Simulation summary

| compound | symmetry | case | method | remark | log10 of the vacancy-to-host-atom ratio at which half of the boron is trapped at 100 °C | log10 of the vacancy-to-host-atom ratio at which half of the boron is trapped at 400 °C | log10 of the vacancy-to-host-atom ratio at which half of the boron is trapped at 800 °C |
|---|---|---|---|---|---|---|---|
| AuAl$_2$ | Fm$\bar{3}$m | B at a vacancy trap on the Au sublattice | r²SCAN+rVV10 on rescaled r²SCAN geometries | not checked against measurements; the lowest interstitial has a host atom off its site, which may take a high barrier to reach | -51.2 | -28.3 | -17.6 |